Crystal, Space group, Case, Functional, Result
HfNb2MoC4, C2/m, -, MACE-MPA-0 (machine-learned potential), cell volume per atom 11.4 Å³ per atom
YZr3Al8, P3m1, "sodium dopant on a zirconium site (next to 12 Al, 3 Y and 1 Zr), 1 in 9", OFR2, DOS within ~0.4 eV of E_F 0.369 states/eV per atom